- cyclo[C(CH2CH3)(SiI3)CHCHCHCH]* on Si-terminated NiSi2(111): detailed balance with unit sticking on r²SCAN+rVV10//rev-vdW-DF2 (remark: the same calculation in rev-vdW-DF2 missed its lab check on binding energies) log10 of the desorption rate constant in s⁻¹ (200 °C) 7.6, log10 of the desorption rate constant in s⁻¹ (300 °C) 9.7, log10 of the desorption rate constant in s⁻¹ (400 °C) 11.2
- (CH3)2NNH2 adsorbed on the Rh (111) facet: detailed balance with unit sticking on r²SCAN+rVV10//rev-vdW-DF2 (remark: the same calculation in rev-vdW-DF2 missed its lab check on binding energies; the slab's lower magnetic state isn't used) log10 of the desorption rate constant in s⁻¹ (200 °C) -2.4, log10 of the desorption rate constant in s⁻¹ (300 °C) 1.1, log10 of the desorption rate constant in s⁻¹ (400 °C) 3.5
- SiH4 adsorbed on W(110): detailed balance with unit sticking on RPBE//rev-vdW-DF2 (remark: the same calculation in rev-vdW-DF2 missed its lab check on binding energies) log10 of the desorption rate constant in s⁻¹ (200 °C) -6.2, log10 of the desorption rate constant in s⁻¹ (300 °C) -2.3, log10 of the desorption rate constant in s⁻¹ (400 °C) 0.4
- cyclo[CH2CH2CH2CH2CHCH] ring adsorbed on the Si-terminated TiSi2(111) surface (C54 structure): detailed balance with unit sticking on rev-vdW-DF2 (remark: this method missed its lab check on binding energies) log10 of the desorption rate constant in s⁻¹ (200 °C) 9.5, log10 of the desorption rate constant in s⁻¹ (300 °C) 11.0, log10 of the desorption rate constant in s⁻¹ (400 °C) 12.0
- Ru(dmbd)(CO)3 adsorbed on Ru(0001), dmbd: 2,3-dimethylbutadiene: detailed balance with unit sticking on optB88-vdW//rev-vdW-DF2 (remark: the same calculation in rev-vdW-DF2 missed its lab check on binding energies; a ligand is bound by another atom than usual; some starts fell apart, so it may be short-lived) log10 of the desorption rate constant in s⁻¹ (200 °C) -18.6, log10 of the desorption rate constant in s⁻¹ (300 °C) -11.9, log10 of the desorption rate constant in s⁻¹ (400 °C) -7.1
- SiH3Cl adsorbed on Ni-terminated δ-Ni2Si(100) (axes b < a < c): detailed balance with unit sticking on rev-vdW-DF2 (remark: this method missed its lab check on binding energies) log10 of the desorption rate constant in s⁻¹ (200 °C) -2.5, log10 of the desorption rate constant in s⁻¹ (300 °C) 0.9, log10 of the desorption rate constant in s⁻¹ (400 °C) 3.2
- O2* on N/Ti-terminated TiN(100): detailed balance with unit sticking on optB88-vdW//rev-vdW-DF2 (remark: the same calculation in rev-vdW-DF2 missed its lab check on binding energies) log10 of the desorption rate constant in s⁻¹ (200 °C) -16.5, log10 of the desorption rate constant in s⁻¹ (300 °C) -10.7, log10 of the desorption rate constant in s⁻¹ (400 °C) -6.7
- CO adsorbed on the Mo (321) facet: detailed balance with unit sticking on RPBE//rev-vdW-DF2 (remark: the same calculation in rev-vdW-DF2 missed its lab check on binding energies) log10 of the desorption rate constant in s⁻¹ (200 °C) -0.5, log10 of the desorption rate constant in s⁻¹ (300 °C) 2.4, log10 of the desorption rate constant in s⁻¹ (400 °C) 4.4
- RhH(PF3)4 adsorbed on Al/Rh-terminated RhAl(110): detailed balance with unit sticking on r²SCAN+rVV10//rev-vdW-DF2 (remark: the same calculation in rev-vdW-DF2 missed its lab check on binding energies) log10 of the desorption rate constant in s⁻¹ (200 °C) 10.6, log10 of the desorption rate constant in s⁻¹ (300 °C) 11.8, log10 of the desorption rate constant in s⁻¹ (400 °C) 12.5
- CH3F* on Al/Co-terminated CoAl(110): detailed balance with unit sticking on rev-vdW-DF2 (remark: this method missed its lab check on binding energies) log10 of the desorption rate constant in s⁻¹ (200 °C) 12.4, log10 of the desorption rate constant in s⁻¹ (300 °C) 12.6, log10 of the desorption rate constant in s⁻¹ (400 °C) 12.7
- CH3C(NH)NH2 adsorbed on the Co (0001) facet: detailed balance with unit sticking on rev-vdW-DF2 (remark: this method missed its lab check on binding energies) log10 of the desorption rate constant in s⁻¹ (200 °C) 3.1, log10 of the desorption rate constant in s⁻¹ (300 °C) 5.8, log10 of the desorption rate constant in s⁻¹ (400 °C) 7.7
- IrF3* on Al/Ir-terminated IrAl(110): detailed balance with unit sticking on optB88-vdW//rev-vdW-DF2 (remark: the same calculation in rev-vdW-DF2 missed its lab check on binding energies) log10 of the desorption rate constant in s⁻¹ (200 °C) -38.2, log10 of the desorption rate constant in s⁻¹ (300 °C) -28.3, log10 of the desorption rate constant in s⁻¹ (400 °C) -21.4
- CH3* on Al/Ni-terminated NiAl(110): detailed balance with unit sticking on optB88-vdW//rev-vdW-DF2 (remark: the same calculation in rev-vdW-DF2 missed its lab check on binding energies) log10 of the desorption rate constant in s⁻¹ (200 °C) 0.5, log10 of the desorption rate constant in s⁻¹ (300 °C) 3.3, log10 of the desorption rate constant in s⁻¹ (400 °C) 5.2
- surface-bound SiI2 on silicon-terminated tetragonal WSi2(112): detailed balance with unit sticking on optB88-vdW//rev-vdW-DF2 (remark: the same calculation in rev-vdW-DF2 missed its lab check on binding energies; a pose with a barely broken bond is lower; some starts fell apart, so it may be short-lived) log10 of the desorption rate constant in s⁻¹ (200 °C) -7.5, log10 of the desorption rate constant in s⁻¹ (300 °C) -3.1, log10 of the desorption rate constant in s⁻¹ (400 °C) -0.1
- SiBrI3(ads) on NbSi2(10-12) with Si termination: detailed balance with unit sticking on optB88-vdW//rev-vdW-DF2 (remark: the same calculation in rev-vdW-DF2 missed its lab check on binding energies) log10 of the desorption rate constant in s⁻¹ (200 °C) 7.9, log10 of the desorption rate constant in s⁻¹ (300 °C) 9.4, log10 of the desorption rate constant in s⁻¹ (400 °C) 10.5
- IrO3 adsorbed on the Ir (211) facet: detailed balance with unit sticking on RPBE//rev-vdW-DF2 (remark: the same calculation in rev-vdW-DF2 missed its lab check on binding energies) log10 of the desorption rate constant in s⁻¹ (200 °C) -12.9, log10 of the desorption rate constant in s⁻¹ (300 °C) -7.5, log10 of the desorption rate constant in s⁻¹ (400 °C) -3.8